r2SCAN ΔSCF on r2SCAN+rVV10 geometries predicts that a C atom (bonded to 2 H and 2 C; one of 2 alike) of intact adsorbed Ru(EtCp)2 on ZrO<sub>2</sub>(-111) (monoclinic, hydroxylated, bridging OH at 4.5 nm⁻²) (adsorbed at a surface density of 0.75 × 10¹⁴ per cm²) (remark: its lab check passed, but had no case like this) has a core-level C 1s binding energy (from the vacuum level of the adsorbate-free surface, calibrated to one measured line) of 289.93 eV.

r²SCAN gives GaSb (F-43m) (under (001)[100] shear, all other stress components relaxed) a lowest phonon frequency (over a small supercell's wavevectors without the translations, negative if imaginary, at 24.5% shear strain) of 1.38 THz.

transition-state theory on HSE06-D3(BJ)//r2SCAN+rVV10 predicts that the reaction OH* + EtOH → OEt* + H2O (surface group's replacement) on hydroxylated anatase TiO2(001), with 4.7 terminal OH per nm² (1.28 nm² cell) (remark: not checked against measurements; the products lie above the transition state) has a log10 of the rate constant of crossing the barrier in s⁻¹ (from the adsorbed state, 300 °C) of 8.5 and a log10 of the rate constant of crossing the barrier in s⁻¹ (from the adsorbed state, 400 °C) of 9.1.

harmonic transition-state theory on rev-vdW-DF2 gives the reaction MoBr4* → MoBr3* + Br* on Mo(110) precovered with 10.7 O per nm² (1.12 nm² cell) (remark: this method missed its lab check on clean surfaces' barriers; a bond is so stretched that an adsorbate may be little more than its pieces; the layer rearranges into a higher form than its reference, and a lower one may exist; it may split as it lands; the layer has a lower arrangement that the search missed; may be too fast, as any rise to the separated fragments isn't counted) a log10 of the forward rate constant in s⁻¹ (200 °C) of 12.0, a log10 of the forward rate constant in s⁻¹ (300 °C) of 12.1 and a log10 of the forward rate constant in s⁻¹ (400 °C) of 12.2.

harmonic transition-state theory on r2SCAN+rVV10//rev-vdW-DF2 predicts that the reaction Co(CH3N(CH2)CH2CH2N(CH3)CH3)Cl2* → CoCl2* + CH3N(CH2)CH2CH2N(CH3)CH3* on Co/Si-terminated CoSi2(110) (remark: the same calculation in rev-vdW-DF2 missed its lab check on barriers) has a log10 of the forward rate constant in s⁻¹ (200 °C) of 9.3, a log10 of the forward rate constant in s⁻¹ (300 °C) of 10.2, a log10 of the forward rate constant in s⁻¹ (400 °C) of 10.9 and a log10 of the backward rate constant in s⁻¹ (300 °C, per site at unit coverages) of 10.6.

r²SCAN predicts that a Zn atom (bonded to 4 O; 3.18 Å from the defect) at an O vacancy (charge 0; the missing O was bonded to 1 Ga and 2 Zn; nearest metals Ga at 1.5 Å, Zn at 1.5 Å, Zn at 1.8 Å, Ga at 3.1 Å and Zn at 3.2 Å) in amorphous gallium-zinc oxide (1:5 Ga:Zn) (remark: not checked against measurements; a learned potential made the glass; with the core hole its sign may differ) has an initial-state Zn 1s binding-energy shift (relative to its element's mean in the defect-free film) of 0.26 eV and an initial-state Zn 1s binding-energy shift (relative to the same atom without the defect) of -0.04 eV.

HSE gives Cl<sub>i</sub> in ordered Mg<sub>0.125</sub>Zn<sub>0.875</sub>Se (F-43m) (alloy with ordered site occupancies) (remark: a lower state may be missing; the host's gap may be too narrow; this method missed its lab check) a transition level above valence band (+1/-1) of 1.40 eV and a transition level below conduction band (+1/-1) of 1.10 eV.

HSE predicts that Fe<sub>Y</sub> in cubic O<sub>3</sub>Y<sub>2</sub> (Ia-3) (charge -2, spin 3/2, on the Y site with 6 O at a mean 2.28 Å, about C1 symmetry, nucleus: O with 4 Y at 2.22 to 2.29 Å, 3.72 Å from the atom with the most spin) (remark: the sign means little, as η is near 1) has a quadrupole coupling eQVzz/h of ¹⁷O of 0.86 MHz and a field-gradient asymmetry η of 0.95.

BEEF-vdW on rescaled rev-vdW-DF2 geometries gives Nb in place of one Ir atom in the top plane of the Ir(100) surface (remark: the same calculation in rev-vdW-DF2 missed its lab check on pure metals; the real surface reconstructs, unlike this one) a substitution energy (Nb taken from solid Nb, Ir returned to solid Ir) of -1.52 eV and a segregation energy (from the like site 3.8 Å deep, negative if this site is favored) of 0.21 eV.

PW6B95-D3(BJ)//ωB97X-D3(BJ) gives the gas-phase ligand exchange MoOCl3 + Al(C2H5)3 → MoO(C2H5)Cl2 + Al(C2H5)2Cl (remark: not checked against measurements) a reaction enthalpy at 298 K of -96.4 kJ/mol.

r²SCAN gives sulfur at the coincidence-lattice interface between the (111) face of Cu and the (110) face of Mo (solute substituted into the most open Cu site, one per 1.11 nm², 10:8 surface cells matched, rotation angle 5.3°, Mo strains 0.3% and -1.7%) (remark: not checked against measurements; an idealized interface, with no sites tried inside the Mo) a segregation energy from a substitutional site in bulk Cu (negative if bound) of -0.71 eV.

LAK on r2SCAN geometries gives an In atom (bonded to 5 O; 3.42 Å from the defect) at an O vacancy with one H 2.5 Å away (charge -1; as H on metal; the missing O was bonded to 3 In; the metals nearest to the vacant site are In at 1.7 Å, In at 2.0 Å, In at 2.5 Å, In at 3.3 Å and In at 4.0 Å) in amorphous In2O3 (remark: such values missed their lab check, which had only other elements; a learned potential made the glass; it may ionize in a larger cell; metals trap two of the electrons, and in HSE06 such forms are almost never as stable as charge +1) a quadrupole coupling C_Q of ¹¹⁵In of 309 MHz.